formula & symmetry & method & E$_{g}$ (QSGW with vertex corrections) [eV] & minimum direct band gap from QSGW with vertex corrections [eV] \\
\hline
LiTaIrGa & F-43m & QSGW with the vertex & 1.11 & 1.79 \\